At the PBEsol level, Yb substituting for Ba in BaCrS3 (P63/mmc) (16.7% Yb) shows a lattice constant a of 6.512 Å, a lattice constant c of 5.476 Å, a mean distance from the doped site to its 12 nearest neighbours of 3.207 Å and a change in volume per atom of -2.195 %.
According to HSE06, the point defect Ir_Nb in rhombohedral lithium metaniobate (R3c) (1/8 substitution) has a computed widest gap near the Fermi level of 1.382 eV, a computed gap between filled and empty levels of 1.145 eV, a net spin moment of the cell of 2 μB and a largest spin moment on one atom of 1.213 μB. In the lab, undoped LiNbO3 (R3c) shows an optical gap of 3.78 eV.